Formula	Symmetry	System	Method	Isotropic hyperfine parameter A_iso of ¹⁴N [MHz]	Nitrogen-14 anisotropic hyperfine parameter (A∥ − a)/2 [MHz]	¹⁴N quadrupole coupling constant e²qQ/h [MHz]	Voronoi atomic spin population ρ [electrons]
wurtzite AlN	P63mc	Mg on Al's site next to a vacancy of N, charge -1, spin 1/2, about Cs symmetry, nucleus: N with 4 Al at 1.87 to 1.91 Å, 4.87 Å from the atom with the most spin, mean of 2 alike	DD-PBE0 on HSE06 geometries	21.6	1.88	-0.08	0.046
wurtzite gallium nitride	P63mc	defect pair of a Ca-on-Ga substitution and a B-on-Ga substitution, charge 0, spin 1/2, about Cs symmetry, nucleus: N with 3 Ga at 1.96 Å, with the most spin	DD-PBE0 on HSE06 geometries	28.8	37.1	4.25	0.815